First-principles data

DFT (r2SCAN) predicts that RhGa5 in No. 63 has an interband ε2 (0.5 eV) of 61, an interband ε2 (0.75 eV) of 39, an interband ε2 (1 eV) of 31, an interband ε2 (1.25 eV) of 30, an interband ε2 (1.5 eV) of 31 and an interband ε2 (2 eV) of 25.

DFT (r2SCAN) predicts that MgRh2Ge in Fm-3m has an interband ε2 (0.5 eV) of 11, an interband ε2 (0.75 eV) of 21, an interband ε2 (1 eV) of 24, an interband ε2 (1.25 eV) of 21, an interband ε2 (1.5 eV) of 18 and an interband ε2 (2 eV) of 15.

DFT (r2SCAN) gives La3TaPd12 in P4/mmm an interband ε2 (0.5 eV) of 43, an interband ε2 (0.75 eV) of 11, an interband ε2 (1 eV) of 8.0, an interband ε2 (1.25 eV) of 14, an interband ε2 (1.5 eV) of 15 and an interband ε2 (2 eV) of 24.

DFT (r2SCAN) predicts that Cu6Zn5In in No. 65 has an interband ε2 (3 eV) of 15 and an interband ε2 (5 eV) of 5.0.